According to ωB97M-V/SMD//B3LYP-D4 with 12 explicit outer waters, the aqueous half-reaction [Cu(NO3)2(H2O)4] + e⁻ ⇌ [Cu(NO3)2(H2O)2]⁻ + 2 H2O (ligand, in any protonation state: nitrate) (remark: the method's mean absolute error on like measurements is 0.19 V) has an E⁰ vs. standard hydrogen electrode of 0.19 V.
At the ωB97M-V/SMD//B3LYP-D4 with no outer waters and a literature proton hydration energy level, the aqueous half-reaction [FeF3(H2O)3] + e⁻ ⇌ [FeF3(H2O)2]⁻ + H2O (remark: this method missed its lab check; the method's mean absolute error on like measurements is 0.49 V) shows an E⁰ vs. standard hydrogen electrode of 0.17 V.
According to PBE0-D3(BJ)/SMD//B3LYP-D4 with 12 explicit outer waters, the aqueous half-reaction [Co(NH3)5(H2O)]³⁺ + e⁻ ⇌ [Co(NH3)5(H2O)]²⁺ (remark: the method's mean absolute error on like measurements is 0.19 V) has an E⁰ vs. standard hydrogen electrode of 0.72 V.
According to PBE0-D3(BJ)/SMD//B3LYP-D4 with 12 explicit outer waters, the aqueous half-reaction [CuF3(H2O)3]⁻ + e⁻ ⇌ [CuF3]²⁻ + 3 H2O (remark: the method's mean absolute error on like measurements is 0.19 V; a species may have a lower form) has an E⁰ vs. standard hydrogen electrode of -0.07 V.
According to ωB97M-V/SMD//B3LYP-D4 with 12 explicit outer waters, the aqueous half-reaction [Co(OH)3(H2O)3] + H⁺ + e⁻ ⇌ [Co(OH)2(H2O)4] (remark: the method's mean absolute error on like measurements is 0.19 V) has an E⁰ vs. standard hydrogen electrode of 1.55 V.
According to ωB97M-V/SMD//B3LYP-D4 with 12 explicit outer waters, the aqueous half-reaction [MoO2(H2O)4]²⁺ + H⁺ + e⁻ ⇌ [MoO(OH)(H2O)4]²⁺ (remark: the method's mean absolute error on like measurements is 0.19 V) has an E⁰ vs. standard hydrogen electrode of 0.54 V.
According to ωB97M-V/SMD//B3LYP-D4 with no outer waters and a literature proton hydration energy, the aqueous half-reaction [MoO3Cl]⁻ + H2O + e⁻ ⇌ [MoO2Cl(OH)2]²⁻ (remark: this method missed its lab check; the method's mean absolute error on like measurements is 0.49 V) has an E⁰ vs. standard hydrogen electrode of -0.70 V.
According to ωB97M-V/SMD//B3LYP-D4 with no outer waters and a literature proton hydration energy, the aqueous half-reaction [Co(H2O2)(O2)(H2O)4]⁺ + e⁻ ⇌ [Co(HO2)2(H2O)3] + H2O (ligand, in any protonation state: peroxide) (remark: this method missed its lab check; the method's mean absolute error on like measurements is 0.49 V; a ligand is largely a radical, so the oxidation state is only formal) has an E⁰ vs. standard hydrogen electrode of 0.57 V.
At the r²SCAN-D4/SMD//B3LYP-D4 with 12 explicit outer waters level, the aqueous half-reaction [Cu(CH4N2O)(H2O)5]²⁺ + e⁻ ⇌ [Cu(CH4N2O)(H2O)2]⁺ + 3 H2O (ligand, in any protonation state: urea) (remark: the method's mean absolute error on like measurements is 0.30 V) shows an E⁰ vs. standard hydrogen electrode of 0.12 V.
According to PBE0-D3(BJ)/SMD//B3LYP-D4 with 12 explicit outer waters, the aqueous half-reaction [VCl2(H2O)4]⁺ + e⁻ ⇌ [VCl2(H2O)4] (remark: the method's mean absolute error on like measurements is 0.19 V) has an E⁰ vs. standard hydrogen electrode of -0.08 V.
According to ωB97M-V/SMD//B3LYP-D4 with 12 explicit outer waters, the aqueous half-reaction [Cu(CHN4)(H2O)4]⁺ + e⁻ ⇌ [Cu(CHN4)(H2O)2] + 2 H2O (ligand, in any protonation state: tetrazolate) (remark: the method's mean absolute error on like measurements is 0.19 V) has an E⁰ vs. standard hydrogen electrode of 0.25 V.
According to LC-ωPBE-D3(BJ)/SMD//B3LYP-D4 with no outer waters and a literature proton hydration energy, the aqueous half-reaction [Ru(C6H5N3)(H2O)5]³⁺ + e⁻ ⇌ [Ru(C6H5N3)(H2O)5]²⁺ (ligand, in any protonation state: benzotriazole) (remark: the same calculation in ωB97M-V/SMD missed its lab check; the method's mean absolute error on like measurements is 0.44 V) has an E⁰ vs. standard hydrogen electrode of 0.83 V.
According to ωB97M-V/SMD//B3LYP-D4 with no outer waters and a literature proton hydration energy, the aqueous half-reaction [FeCl4]⁻ + e⁻ ⇌ [FeCl4]²⁻ (remark: this method missed its lab check; the method's mean absolute error on like measurements is 0.49 V) has an E⁰ vs. standard hydrogen electrode of 0.70 V.
At the ωB97M-V/C-PCM//B3LYP-D4 with no outer waters and a literature proton hydration energy level, the aqueous half-reaction [Cr(H2O)6]³⁺ + e⁻ ⇌ [Cr(H2O)6]²⁺ (remark: the same calculation in ωB97M-V/SMD missed its lab check) shows an E⁰ vs. standard hydrogen electrode of 1.20 V.
At the LC-ωPBE-D3(BJ)/SMD//B3LYP-D4 with no outer waters level, the aqueous half-reaction [SeO3(OH)]⁻ + 2 H⁺ + 2 e⁻ ⇌ [SeO2(OH)]⁻ + H2O (remark: the same calculation in ωB97M-V/SMD missed its lab check; the method's mean absolute error on like measurements is 0.44 V) shows an E⁰ vs. standard hydrogen electrode of 0.86 V.
According to r²SCAN-D4/SMD//B3LYP-D4 with 12 explicit outer waters, the aqueous half-reaction [Fe(C6H5O7)(H2O)3] + e⁻ ⇌ [Fe(C6H5O7)(H2O)3]⁻ (ligand, in any protonation state: citrate) (remark: the method's mean absolute error on like measurements is 0.30 V) has an E⁰ vs. standard hydrogen electrode of -0.01 V.
According to PBE0-D3(BJ)/SMD//B3LYP-D4 with no outer waters, the aqueous half-reaction [Fe(OH)(H2O)5]²⁺ + H⁺ + e⁻ ⇌ [Fe(H2O)6]²⁺ (remark: the same calculation in ωB97M-V/SMD missed its lab check; the method's mean absolute error on like measurements is 0.38 V) has an E⁰ vs. standard hydrogen electrode of 1.29 V.
According to ωB97M-V/SMD//B3LYP-D4 with 12 explicit outer waters, the aqueous half-reaction [Ti(OH)4(H2O)2] + H⁺ + e⁻ ⇌ [Ti(OH)3(H2O)3] (remark: the method's mean absolute error on like measurements is 0.19 V) has an E⁰ vs. standard hydrogen electrode of 0.03 V.
According to DLPNO-CCSD(T)/CBS//B3LYP-D4 plus ωB97M-V/SMD solvation with no outer waters and a literature proton hydration energy, the aqueous half-reaction [Pd(OH)3(H2O)3]⁺ + 2 e⁻ ⇌ [Pd(OH)3(H2O)]⁻ + 2 H2O (remark: the same calculation in ωB97M-V/SMD missed its lab check; the method's mean absolute error on like measurements is 0.29 V) has an E⁰ vs. standard hydrogen electrode of 1.14 V.
At the ωB97M-V/SMD//B3LYP-D4 with no outer waters and a literature proton hydration energy level, the aqueous half-reaction [RuF(OH)4(H2O)]⁻ + e⁻ ⇌ [RuF(OH)4(H2O)]²⁻ (remark: this method missed its lab check; the method's mean absolute error on like measurements is 0.49 V) shows an E⁰ vs. standard hydrogen electrode of -0.22 V.
At the PBE0-D3(BJ)/SMD//B3LYP-D4 with no outer waters and a literature proton hydration energy level, the aqueous half-reaction [CuF(H2O)5]⁺ + e⁻ ⇌ [CuF(H2O)2] + 3 H2O (remark: the same calculation in ωB97M-V/SMD missed its lab check; the method's mean absolute error on like measurements is 0.38 V) shows an E⁰ vs. standard hydrogen electrode of 0.33 V.
At the LC-ωPBE-D3(BJ)/SMD//B3LYP-D4 with no outer waters level, the aqueous half-reaction [Ge(OH)4] + 2 H⁺ + 2 e⁻ ⇌ [Ge(OH)2(H2O)] + H2O (remark: the same calculation in ωB97M-V/SMD missed its lab check; the method's mean absolute error on like measurements is 0.44 V) shows an E⁰ vs. standard hydrogen electrode of -0.41 V.
According to r²SCAN-D4/SMD//B3LYP-D4 with no outer waters and a literature proton hydration energy, the aqueous half-reaction [Co(OH)(H2O)5]²⁺ + e⁻ ⇌ [Co(OH)(H2O)5]⁺ (remark: the same calculation in ωB97M-V/SMD missed its lab check; the method's mean absolute error on like measurements is 0.26 V) has an E⁰ vs. standard hydrogen electrode of 1.17 V.
According to r²SCAN-D4/SMD//B3LYP-D4 with no outer waters and a literature proton hydration energy, the aqueous half-reaction [Cu(C3H3NS)(H2O)5]²⁺ + e⁻ ⇌ [Cu(C3H3NS)(H2O)3]⁺ + 2 H2O (ligand, in any protonation state: thiazole) (remark: the same calculation in ωB97M-V/SMD missed its lab check; the method's mean absolute error on like measurements is 0.26 V) has an E⁰ vs. standard hydrogen electrode of 0.46 V.
According to ωB97M-V/C-PCM//B3LYP-D4 with no outer waters, the aqueous half-reaction [Pt(OH)3(H2O)3]⁺ + 2 H⁺ + 2 e⁻ ⇌ [Pt(OH)(H2O)3]⁺ + 2 H2O (remark: the same calculation in ωB97M-V/SMD missed its lab check) has an E⁰ vs. standard hydrogen electrode of 1.11 V.
According to LC-ωPBE-D3(BJ)/SMD//B3LYP-D4 with no outer waters, the aqueous half-reaction [Cr(OH)3(H2O)3] + H⁺ + e⁻ ⇌ [Cr(OH)2(H2O)3] + H2O (remark: the same calculation in ωB97M-V/SMD missed its lab check; the method's mean absolute error on like measurements is 0.44 V) has an E⁰ vs. standard hydrogen electrode of -0.20 V.
At the LC-ωPBE-D3(BJ)/SMD//B3LYP-D4 with no outer waters and a literature proton hydration energy level, the aqueous half-reaction [Fe(CN)(H2O)5]²⁺ + e⁻ ⇌ [Fe(CN)(H2O)5]⁺ (ligand, in any protonation state: cyanide) (remark: the same calculation in ωB97M-V/SMD missed its lab check; the method's mean absolute error on like measurements is 0.44 V) shows an E⁰ vs. standard hydrogen electrode of 1.75 V.
At the LC-ωPBE-D3(BJ)/SMD//B3LYP-D4 with no outer waters and a literature proton hydration energy level, the aqueous half-reaction [VF(H2O)5]²⁺ + e⁻ ⇌ [VF(H2O)5]⁺ (remark: the same calculation in ωB97M-V/SMD missed its lab check; the method's mean absolute error on like measurements is 0.44 V) shows an E⁰ vs. standard hydrogen electrode of -0.09 V.
According to ωB97M-V/SMD//B3LYP-D4 with 12 explicit outer waters, the aqueous half-reaction [Cu(C6H5O7)(H2O)3]⁻ + e⁻ ⇌ [Cu(C6H5O7)(H2O)]²⁻ + 2 H2O (ligand, in any protonation state: citrate) (remark: the method's mean absolute error on like measurements is 0.19 V) has an E⁰ vs. standard hydrogen electrode of -0.32 V.
At the ωB97M-V/SMD//B3LYP-D4 with 12 explicit outer waters level, the aqueous half-reaction [VO2Cl2]⁻ + H2O + H⁺ + e⁻ ⇌ [VOCl2(OH)(H2O)]⁻ (remark: the method's mean absolute error on like measurements is 0.19 V) shows an E⁰ vs. standard hydrogen electrode of 1.21 V.